First-principles data

In4Se3S (Pmn2_1, no. 31)
functional: r2SCAN
band gap Eg neglecting spin-orbit coupling (r2SCAN): 1.03 eV

C54 Al2Ru
functional: r2SCAN
band-gap shift per unit pressure: 2.0 meV/GPa
theoretical band-gap deformation potential dE_g/d ln V: -0.37 eV
theoretical volume deformation potential of the minimum direct band gap: -1.75 eV
bulk modulus: 183 GPa